Simulation summary

Within HSEsol, Cu$_{2}$Ba (Cmmm) is found to have a mean atomic volume of 24.4 A^3/atom.